DFT results

Q: What does r2SCAN+rVV10 give for one Kr atom in glassy SiO₂ (most stable site in a single supercell, center 3.26 Å from the nearest unperturbed host atom, shortest guest–host distance d(Kr–O) = 3.30 Å, static) (remark: a learned potential made the glass)?
A: The net charge on the Kr atom by Bader partitioning is 0.02 e, the max. atomic displ. (host atoms) is 0.07 Å and the E_strain (glass) is 0.00 eV.